K3MoTe4 in I-43m by WC => density of states within about 0.2 eV of the Fermi level 0.491 states/eV per atom, spin polarisation near the Fermi level 78.41 %, largest spin moment on one atom 0.739 μB
YbCl2 in Pnnm, lattice fixed to that of YbBr2 by HSE06 hybrid DFT => elastic Debye temperature 172.5 K